Calculated properties

| Compound | Symmetry | Functional | Formation energy from the elements [eV/atom] |
|---|---|---|---|
| LaPtAlSi2 | I4mm | PET-OMAD-S (machine-learned potential) | -0.84 |